{"formula": "gas-phase dissociative ionization e⁻ + ZrCp(NMe2) → Zr(NMe2)⁺ (rearranged) + Cp + 2 e⁻", "xc": "PBE0-D3(BJ)//ωB97X-D3(BJ)", "remark": "not checked against measurements", "thermodynamic threshold energy at 0 K [eV]": 10.07}
{"formula": "gas-phase dissociative ionization e⁻ + AlH2(NEt2) → AlH(NEt2) + H⁺ + 2 e⁻", "xc": "ωB97M-V//ωB97X-D3(BJ)", "remark": "not checked against measurements", "thermodynamic threshold energy at 0 K [eV]": 17.18}
{"formula": "gas-phase dissociative ionization e⁻ + AlCl2(NEtMe) → AlCl(NEtMe) + Cl⁺ + 2 e⁻", "xc": "PBE0-D3(BJ)//ωB97X-D3(BJ)", "remark": "not checked against measurements", "thermodynamic threshold energy at 0 K [eV]": 17.93}
{"formula": "gas-phase dissociative electron attachment e⁻ + i-C3F7CN → CF3CFCN⁻ + CF3", "case": "parent molecule: heptafluoroisobutyronitrile", "xc": "r²SCAN-D4//ωB97X-D3(BJ)", "remark": "not checked against measurements", "thermodynamic threshold energy at 0 K [eV]": 0.52}
{"formula": "I⁻ + CFClI⁺ ion-pair channel of gas-phase CFClI2 under electron impact", "xc": "PBE0-D3(BJ)//ωB97X-D3(BJ)", "remark": "not checked against measurements", "thermodynamic threshold energy at 0 K [eV]": 6.72}
{"formula": "gas-phase dissociative electron attachment e⁻ + BH2(OtBu) → BH2 + OtBu⁻", "xc": "ωB97M-V//ωB97X-D3(BJ)", "remark": "not checked against measurements", "thermodynamic threshold energy at 0 K [eV]": 4.28}
{"formula": "gas-phase dissociative electron attachment e⁻ + Ca(allyl)2 → Ca(allyl)⁻ + allyl", "xc": "CCSD(T)//ωB97X-D3(BJ)", "remark": "not checked against measurements", "thermodynamic threshold energy at 0 K [eV]": 1.65}
{"formula": "gas-phase dissociative electron attachment e⁻ + HfCp2(NH2) → HfCp(NH2)⁻ + Cp", "xc": "ωB97M-V//ωB97X-D3(BJ)", "remark": "not checked against measurements", "thermodynamic threshold energy at 0 K [eV]": 4.41}
{"formula": "dissociative ionization of gas-phase CoOF by electron impact to give CoO⁺ + F + 2e⁻", "xc": "B2GP-PLYP-D3(BJ)//ωB97X-D3(BJ)", "remark": "not checked against measurements", "thermodynamic threshold energy at 0 K [eV]": 13.76}
{"formula": "H⁻ + GeH2Br⁺ ion-pair channel of gas-phase GeH3Br under electron impact", "xc": "PBE0-D3(BJ)//ωB97X-D3(BJ)", "remark": "not checked against measurements", "thermodynamic threshold energy at 0 K [eV]": 10.65}
{"formula": "gas-phase dissociative ionization e⁻ + Zn(CH2SiMe3)Cl → Zn(CH2SiMe3)⁺ + Cl + 2 e⁻", "xc": "B2GP-PLYP-D3(BJ)//ωB97X-D3(BJ)", "remark": "not checked against measurements", "thermodynamic threshold energy at 0 K [eV]": 11.49}
{"formula": "gas-phase dissociative ionization e⁻ + AlMeBr2 → AlMeBr⁺ + Br + 2 e⁻", "xc": "B2GP-PLYP-D3(BJ)//ωB97X-D3(BJ)", "remark": "not checked against measurements", "thermodynamic threshold energy at 0 K [eV]": 11.14}
{"formula": "gas-phase ion-pair formation e⁻ + SeH(OiPr) → Se(OiPr)⁺ + H⁻ + e⁻", "xc": "B2GP-PLYP-D3(BJ)//ωB97X-D3(BJ)", "remark": "not checked against measurements", "thermodynamic threshold energy at 0 K [eV]": 10.61}
{"formula": "gas-phase dissociative electron attachment e⁻ + SiH(vinyl) → Si(vinyl)⁻ + H", "xc": "CCSD(T)//ωB97X-D3(BJ)", "remark": "not checked against measurements", "thermodynamic threshold energy at 0 K [eV]": 2.13}
{"formula": "the gas-phase dissociative ionization e⁻ + Se(NHMe)2 → Se(NHMe)⁺ + NHMe + 2 e⁻", "xc": "CCSD(T)//ωB97X-D3(BJ)", "remark": "not checked against measurements", "thermodynamic threshold energy at 0 K [eV]": 10.12}
{"formula": "gas-phase dissociative ionization e⁻ + Si(OMe)3(OPh) → Si(OMe)2(OPh) + OCH3⁺ (rearranged) + 2 e⁻", "xc": "B2GP-PLYP-D3(BJ)//ωB97X-D3(BJ)", "remark": "not checked against measurements", "thermodynamic threshold energy at 0 K [eV]": 12.49}